| Formula | Space group | System | Method | Remark | Griffith K_Ic for the least tough crack-front direction [MPa m^0.5] | Griffith K_Ic for the toughest crack-front direction [MPa m^0.5] |
|---|---|---|---|---|---|---|
| CoSi2 | Fm-3m | cleavage along the (210) plane, fluorite-type structure | r2SCAN meta-GGA | this method missed its lab check; r2SCAN probably overstates the clean faces' magnetism; leaves out plastic flow and lattice trapping | 0.97 | 1.01 |